Simulation summary

| Crystal | Space group | Functional | Remark | Formation energy [eV per atom] |
|---|---|---|---|---|
| lutetium niobate | F-43m, No. 216 | SevenNet-0 (machine-learned potential) | - | -2.95 |
| cubic inverse perovskite Sr3SiO | - | r²SCAN | - | -1.48 |
| PbSn3Te3Se | Amm2, No. 38 | LAK | doubtful: it includes the strain energy of another functional's geometry | -0.26 |
| WMo3Se8 | P-6m2 | HSE06+D3(BJ) | - | -0.73 |